{"formula": "NO on beta-Si₃N₄ (0001) having 6.0 NH₂/nm² plus 6.0 NH/nm²", "case": "adsorbed as the whole molecule, 0.67 per square nanometre", "xc": "r²SCAN+rVV10", "deformation energy of the surface [eV]": 0.02, "deformation energy of the adsorbate [eV]": 0.01, "interaction energy of the deformed adsorbate and surface [eV]": -0.25, "nonlocal dispersion term of the adsorption energy [eV]": -0.12, "zero-point energy change on adsorption [eV]": 0.03, "highest harmonic wavenumber of the adsorbate [cm-1]": 1843}
{"formula": "SiH3(NMe2) adsorbed on Si(110), with one H on each top Si atom", "case": "adsorbed as the whole molecule, 0.80 per square nanometre", "xc": "r²SCAN+rVV10", "deformation energy of the surface [eV]": 0.00, "deformation energy of the adsorbate [eV]": 0.01, "interaction energy of the deformed adsorbate and surface [eV]": -0.36, "nonlocal dispersion term of the adsorption energy [eV]": -0.24}
{"formula": "MoF6 adsorbed on amorphous SiO2 with 2.1 OSiMe3 and 2.1 OH per nm²", "case": "coverage 0.69 per nm², intact", "xc": "r²SCAN+rVV10", "remark": "distant slab atoms move, so it may depend on the cell's size; one small patch, and a learned potential made the glass; the surface is metastable, as it has a lower form; at best metastable, as a reacted form is lower in r2SCAN+rVV10", "deformation energy of the surface [eV]": 0.40, "deformation energy of the adsorbate [eV]": 0.96, "interaction energy of the deformed adsorbate and surface [eV]": -2.01, "nonlocal dispersion term of the adsorption energy [eV]": -0.53}
{"formula": "H₂S on hydroxylated monoclinic ZrO₂(1̄11) with 4.5 bridging OH per nm²", "case": "adsorbed as the whole molecule, 0.75 per square nanometre", "xc": "r²SCAN+rVV10", "remark": "at best metastable, as a reacted form is lower in r2SCAN+rVV10", "deformation energy of the surface [eV]": 0.09, "deformation energy of the adsorbate [eV]": 0.01, "interaction energy of the deformed adsorbate and surface [eV]": -0.82, "nonlocal dispersion term of the adsorption energy [eV]": -0.19, "zero-point energy change on adsorption [eV]": 0.08, "highest harmonic wavenumber of the adsorbate [cm-1]": 2672}
{"formula": "XeF2 adsorbed on chlorinated monoclinic HfO2(-111), with 2.3 terminal Cl and 6.9 bridging Cl per nm²", "case": "coverage 0.76 per nm², intact", "xc": "r²SCAN+rVV10", "remark": "at best metastable, as a reacted form is lower in r2SCAN+rVV10", "deformation energy of the surface [eV]": 0.02, "deformation energy of the adsorbate [eV]": 0.00, "interaction energy of the deformed adsorbate and surface [eV]": -0.37, "nonlocal dispersion term of the adsorption energy [eV]": -0.18, "zero-point energy change on adsorption [eV]": 0.01, "highest harmonic wavenumber of the adsorbate [cm-1]": 543}
{"formula": "ZrCl₄ on the fluorinated (111) surface of bixbyite Y₂O₃ carrying 3.1 bridging F atoms per nm²", "case": "adsorbed as the whole molecule, 0.52 per square nanometre", "xc": "r²SCAN+rVV10", "remark": "partly dissociated, with a bond stretched by over 18%; at best metastable, as a reacted form is lower in r2SCAN+rVV10", "deformation energy of the surface [eV]": 2.70, "deformation energy of the adsorbate [eV]": 3.55, "interaction energy of the deformed adsorbate and surface [eV]": -9.50, "nonlocal dispersion term of the adsorption energy [eV]": -0.58, "zero-point energy change on adsorption [eV]": 0.03, "highest harmonic wavenumber of the adsorbate [cm-1]": 385}
{"formula": "SiMe3(NHSiMe3) adsorbed on fluorinated α-Al2O3(0001), with 15.3 bridging F per nm²", "case": "adsorbed as the whole molecule, 0.73 per square nanometre", "xc": "r²SCAN+rVV10", "deformation energy of the surface [eV]": 0.00, "deformation energy of the adsorbate [eV]": 0.02, "interaction energy of the deformed adsorbate and surface [eV]": -0.47, "nonlocal dispersion term of the adsorption energy [eV]": -0.39}
{"formula": "CH₄ adsorbed on a-Si₂N₂O (1.7 NH₂ nm⁻², 3.4 OH nm⁻², 3.4 NH nm⁻²)", "case": "adsorbed as the whole molecule, 0.85 per square nanometre", "xc": "r²SCAN+rVV10", "remark": "one small patch, and a learned potential made the glass; the surface is metastable, as it has a lower form", "deformation energy of the surface [eV]": 0.00, "deformation energy of the adsorbate [eV]": 0.00, "interaction energy of the deformed adsorbate and surface [eV]": -0.20, "nonlocal dispersion term of the adsorption energy [eV]": -0.11, "zero-point energy change on adsorption [eV]": 0.03, "highest harmonic wavenumber of the adsorbate [cm-1]": 3136}
{"formula": "GaN(0001) with OH on three of every four top Ga atoms and H₂O on the fourth, with adsorbed SiCl₄", "case": "adsorbed as the whole molecule, 0.95 per square nanometre", "xc": "r²SCAN+rVV10", "remark": "partly dissociated, with a bond stretched by over 18%; the slab has an unscreened polarization field; the surface is metastable, as it has a lower form; at best metastable, as a reacted form is lower in r2SCAN+rVV10; a bond of the surface opens", "deformation energy of the surface [eV]": 2.97, "deformation energy of the adsorbate [eV]": 4.06, "interaction energy of the deformed adsorbate and surface [eV]": -7.79, "nonlocal dispersion term of the adsorption energy [eV]": -0.47, "zero-point energy change on adsorption [eV]": 0.03, "highest harmonic wavenumber of the adsorbate [cm-1]": 1032}
{"formula": "AlMe2(OiPr) adsorbed on bare NiSi(010), in the setting Pnma, whose b is the shortest axis", "case": "coverage 0.44 per nm², intact", "xc": "r²SCAN+rVV10", "remark": "the thin slab distorts; the surface is metastable, as it has a lower form; at best metastable, as a reacted form is lower in r2SCAN+rVV10", "deformation energy of the surface [eV]": 0.32, "deformation energy of the adsorbate [eV]": 1.51, "interaction energy of the deformed adsorbate and surface [eV]": -4.56, "nonlocal dispersion term of the adsorption energy [eV]": -0.64}
{"formula": "TaCl5 adsorbed on Ru(0001), with a quarter layer of O in hcp hollows (2×2)", "case": "coverage 0.99 per nm², intact", "xc": "r²SCAN+rVV10", "deformation energy of the surface [eV]": 0.33, "deformation energy of the adsorbate [eV]": 2.18, "interaction energy of the deformed adsorbate and surface [eV]": -5.59, "nonlocal dispersion term of the adsorption energy [eV]": -0.93, "zero-point energy change on adsorption [eV]": 0.02, "highest harmonic wavenumber of the adsorbate [cm-1]": 369}
{"formula": "B₂H₆ on clean Cu(111)", "case": "adsorbed as the whole molecule, 1.14 per square nanometre", "xc": "r²SCAN+rVV10", "deformation energy of the surface [eV]": 0.02, "deformation energy of the adsorbate [eV]": 0.03, "interaction energy of the deformed adsorbate and surface [eV]": -0.34, "nonlocal dispersion term of the adsorption energy [eV]": -0.22}
{"formula": "Ga(NMe2)3 adsorbed on hydroxylated wurtzite ZnO(10-10), with 3.0 terminal OH, 3.0 bridging OH and 3.0 H2O per nm²", "case": "coverage 0.75 per nm², intact", "xc": "r²SCAN+rVV10", "remark": "at best metastable, as a reacted form is lower in r2SCAN+rVV10; a bond of the surface opens", "deformation energy of the surface [eV]": 0.85, "deformation energy of the adsorbate [eV]": 0.79, "interaction energy of the deformed adsorbate and surface [eV]": -3.35, "nonlocal dispersion term of the adsorption energy [eV]": -0.71}
{"formula": "NH₂ on 1 ML H-capped 4H-SiC(0001) (one H atop each top Si)", "case": "adsorbed as the whole molecule, 1.02 per square nanometre", "xc": "r²SCAN+rVV10", "remark": "at best metastable, as a reacted form is lower in r2SCAN+rVV10", "deformation energy of the surface [eV]": 0.00, "deformation energy of the adsorbate [eV]": 0.00, "interaction energy of the deformed adsorbate and surface [eV]": -0.12, "nonlocal dispersion term of the adsorption energy [eV]": -0.07, "zero-point energy change on adsorption [eV]": 0.04, "highest harmonic wavenumber of the adsorbate [cm-1]": 3446}
{"formula": "trisilylamine adsorbed on Ir(111), with a quarter layer of O in fcc hollows (2×2)", "case": "adsorbed as the whole molecule, 0.98 per square nanometre", "xc": "r²SCAN+rVV10", "remark": "at best metastable, as a reacted form is lower in r2SCAN+rVV10", "deformation energy of the surface [eV]": 0.20, "deformation energy of the adsorbate [eV]": 0.58, "interaction energy of the deformed adsorbate and surface [eV]": -1.61, "nonlocal dispersion term of the adsorption energy [eV]": -0.73}
{"formula": "atomic O adsorbed on hydroxylated hexagonal La2O3(0001), with 10.0 OH per nm²", "case": "adsorbate surface density 0.83 × 10¹⁸ m⁻²", "xc": "r²SCAN+rVV10", "remark": "one of several forms of this termination; the surface is metastable, as it has a lower form; a bond of the surface opens", "deformation energy of the surface [eV]": 5.63, "interaction energy of the deformed adsorbate and surface [eV]": -7.23, "nonlocal dispersion term of the adsorption energy [eV]": -0.12, "zero-point energy change on adsorption [eV]": 0.07, "highest harmonic wavenumber of the adsorbate [cm-1]": 478}
{"formula": "GeH₄ on the TiN(111) surface passivated by 1 ML of oxygen in the next nitrogen lattice sites, a third of it O-H groups and the rest bare O", "case": "adsorbed as the whole molecule, 1.08 per square nanometre", "xc": "r²SCAN+rVV10", "remark": "an idealized termination", "deformation energy of the surface [eV]": 0.00, "deformation energy of the adsorbate [eV]": 0.00, "interaction energy of the deformed adsorbate and surface [eV]": -0.29, "nonlocal dispersion term of the adsorption energy [eV]": -0.17, "zero-point energy change on adsorption [eV]": 0.03, "highest harmonic wavenumber of the adsorbate [cm-1]": 2166}
{"formula": "atomic F adsorbed on bare anatase TiO2(101)", "case": "adsorbate surface density 0.86 × 10¹⁸ m⁻²", "xc": "r²SCAN+rVV10", "deformation energy of the surface [eV]": 2.31, "interaction energy of the deformed adsorbate and surface [eV]": -4.22, "nonlocal dispersion term of the adsorption energy [eV]": -0.05, "zero-point energy change on adsorption [eV]": 0.06, "highest harmonic wavenumber of the adsorbate [cm-1]": 728}
{"formula": "2,2,6,6-tetramethyl-3,5-heptanedione (enol) adsorbed on bare β-Mo2N(001)", "case": "adsorbed as the whole molecule, 0.69 per square nanometre", "xc": "r²SCAN+rVV10", "remark": "the surface is metastable, as it has a lower form", "deformation energy of the surface [eV]": 0.84, "deformation energy of the adsorbate [eV]": 3.37, "interaction energy of the deformed adsorbate and surface [eV]": -7.46, "nonlocal dispersion term of the adsorption energy [eV]": -1.18}
{"formula": "AsH₃ on clean Pt(111)", "case": "adsorbed as the whole molecule, 0.94 per square nanometre", "xc": "r²SCAN+rVV10", "remark": "at best metastable, as a reacted form is lower in r2SCAN+rVV10", "deformation energy of the surface [eV]": 0.07, "deformation energy of the adsorbate [eV]": 0.16, "interaction energy of the deformed adsorbate and surface [eV]": -1.82, "nonlocal dispersion term of the adsorption energy [eV]": -0.28, "zero-point energy change on adsorption [eV]": 0.08, "highest harmonic wavenumber of the adsorbate [cm-1]": 2261}
{"formula": "Ta(NtBu)(NEt2)3 adsorbed on a free monolayer of MoS2, with one top S in 16 missing", "case": "coverage 0.72 per nm², intact", "xc": "r²SCAN+rVV10", "remark": "the gap nearly closes, so it's sensitive to the cell and method", "deformation energy of the surface [eV]": 0.00, "deformation energy of the adsorbate [eV]": 0.03, "interaction energy of the deformed adsorbate and surface [eV]": -1.07, "nonlocal dispersion term of the adsorption energy [eV]": -0.89}
{"formula": "SiHCl₃ on clean W(110)", "case": "adsorbed as the whole molecule, 0.88 per square nanometre", "xc": "r²SCAN+rVV10", "remark": "at best metastable, as a reacted form is lower in r2SCAN+rVV10", "deformation energy of the surface [eV]": 0.07, "deformation energy of the adsorbate [eV]": 0.01, "interaction energy of the deformed adsorbate and surface [eV]": -0.78, "nonlocal dispersion term of the adsorption energy [eV]": -0.53, "zero-point energy change on adsorption [eV]": 0.01, "highest harmonic wavenumber of the adsorbate [cm-1]": 2286}
{"formula": "tricarbonyl(2,3-dimethylbutadiene)ruthenium adsorbed on bare Mo(110)", "case": "adsorbed as the whole molecule, 0.89 per square nanometre", "xc": "r²SCAN+rVV10", "remark": "at best metastable, as a reacted form is lower in r2SCAN+rVV10", "deformation energy of the surface [eV]": 0.81, "deformation energy of the adsorbate [eV]": 4.88, "interaction energy of the deformed adsorbate and surface [eV]": -11.30, "nonlocal dispersion term of the adsorption energy [eV]": -1.09}
{"formula": "O₃ on unpassivated CoSi₂(111), Si-Co-Si trilayer-terminated", "case": "adsorbed as the whole molecule, 0.91 per square nanometre", "xc": "r²SCAN+rVV10", "remark": "at best metastable, as a reacted form is lower in r2SCAN+rVV10", "deformation energy of the surface [eV]": 0.37, "deformation energy of the adsorbate [eV]": 2.32, "interaction energy of the deformed adsorbate and surface [eV]": -6.52, "nonlocal dispersion term of the adsorption energy [eV]": -0.23, "zero-point energy change on adsorption [eV]": 0.03, "highest harmonic wavenumber of the adsorbate [cm-1]": 742}
{"formula": "N₂O on the clean bixbyite In₂O₃(111) surface", "case": "adsorbed as the whole molecule, 0.56 per square nanometre", "xc": "r²SCAN+rVV10", "deformation energy of the surface [eV]": 0.02, "deformation energy of the adsorbate [eV]": 0.01, "interaction energy of the deformed adsorbate and surface [eV]": -0.51, "nonlocal dispersion term of the adsorption energy [eV]": -0.16, "zero-point energy change on adsorption [eV]": 0.02, "highest harmonic wavenumber of the adsorbate [cm-1]": 2353}
{"formula": "thiophene adsorbed on bare NiAl(110)", "case": "coverage 1.08 per nm², intact", "xc": "r²SCAN+rVV10", "deformation energy of the surface [eV]": 0.61, "deformation energy of the adsorbate [eV]": 2.66, "interaction energy of the deformed adsorbate and surface [eV]": -4.01, "nonlocal dispersion term of the adsorption energy [eV]": -0.50}
{"formula": "InCl₃ on clean Co(0001)", "case": "adsorbed as the whole molecule, 1.19 per square nanometre", "xc": "r²SCAN+rVV10", "remark": "at best metastable, as a reacted form is lower in r2SCAN+rVV10", "deformation energy of the surface [eV]": 0.45, "deformation energy of the adsorbate [eV]": 0.95, "interaction energy of the deformed adsorbate and surface [eV]": -3.89, "nonlocal dispersion term of the adsorption energy [eV]": -0.61, "zero-point energy change on adsorption [eV]": -0.01, "highest harmonic wavenumber of the adsorbate [cm-1]": 266}
{"formula": "MoO₂Cl₂ on the bare RuAl(110) surface", "case": "adsorbed as the whole molecule, 1.00 per square nanometre", "xc": "r²SCAN+rVV10", "remark": "partly dissociated, with a bond stretched by over 18%; at best metastable, as a reacted form is lower in r2SCAN+rVV10", "deformation energy of the surface [eV]": 0.59, "deformation energy of the adsorbate [eV]": 5.01, "interaction energy of the deformed adsorbate and surface [eV]": -8.85, "nonlocal dispersion term of the adsorption energy [eV]": -0.61, "zero-point energy change on adsorption [eV]": 0.01, "highest harmonic wavenumber of the adsorbate [cm-1]": 989}